Formula  Space group  Case  Method  Calculated band gap E_g [eV]
Al3InO6  Cm  with the lattice vectors of GaAl3O6  PBE  2.88
Al3N4Sc  Pmm2  -  GW (G₀W₀@PBEsol)  3.91
KSr2AsBr2  P-6m2  on the lattice of KSr2AsI2  HSE06  0.91
CN2TaTi2  P3m1  -  LDA  0.00